First-principles data

Task: estimate the r2SCAN+U result for triclinic MnInF6 (P-1, triclinic).
Answer: average electron effective mass 5.20 m_0

Task: estimate the r2SCAN+rVV10 result for C16H16CdO10S (C2).
Answer: average electron effective mass 12.00 m_0

Task: estimate the DFT (r2SCAN) result for Zn5Se4S (P3m1).
Answer: average electron effective mass 0.16 m_0

Task: estimate the DFT (r2SCAN) result for Na8SnP4 (Fd-3m).
Answer: average electron effective mass 0.22 m_0

Q: What does DFT (r2SCAN) give for rhombohedral AcRhH6 (R-3m, rhombohedral)?
A: The average electron effective mass is 0.53 m_0.

Task: estimate the DFT (r2SCAN) result for orthorhombic Na5AlO4 (pentasodium aluminate) (Pmmn, orthorhombic).
Answer: average electron effective mass 0.43 m_0

Task: estimate the DFT (r2SCAN) result for monoclinic SrRhF5 (P2_1/c, monoclinic).
Answer: average electron effective mass 7.00 m_0

Q: What does r2SCAN+rVV10 give for CsPtO2 (Cmcm)?
A: The average electron effective mass is 13.00 m_0.

Q: What does DFT (r2SCAN) give for hexagonal RaReH9 (P6_3/mmc, hexagonal)?
A: The average electron effective mass is 1.40 m_0.

Q: What does DFT (r2SCAN) give for monoclinic CsPdTc2O8 (C2/m, monoclinic)?
A: The average electron effective mass is 2.30 m_0.

Task: estimate the DFT (r2SCAN) result for orthorhombic AuInZrS3 (Cmcm, orthorhombic).
Answer: average electron effective mass 0.29 m_0

Q: What does DFT (r2SCAN) give for cubic Rb2SrCdF6 (Fm-3m, cubic)?
A: The average electron effective mass is 0.53 m_0.

Q: What does DFT (r2SCAN) give for triclinic Ca4Nb2O9 (P-1, triclinic)?
A: The average electron effective mass is 1.40 m_0.

Task: estimate the r2SCAN+rVV10 result for monoclinic CuSeO3 (copper(II) selenite) (C2/m, monoclinic).
Answer: average electron effective mass 4.10 m_0

Q: What does DFT (r2SCAN) give for trigonal Rb3PaU2O9 (P-3m1, trigonal)?
A: The average electron effective mass is 5.70 m_0.

Q: What does r2SCAN+U give for orthorhombic Ba2FeScO5 (Cmc2_1, orthorhombic)?
A: The average electron effective mass is 24.00 m_0.